{"formula": "Ru3WTa2", "sg": "Amm2", "xc": "vdW-DF3-opt2", "calculated band gap [eV]": 0.00}
{"formula": "Ti2Sn3S7Se3", "sg": "P3m1", "case": "-1.5% uniaxial strain along [11-20]", "xc": "r²SCAN+D3(BJ)", "remark": "without LO-TO splitting", "highest phonon wavenumber at q = 0 (without LO–TO splitting) [1/cm]": 377}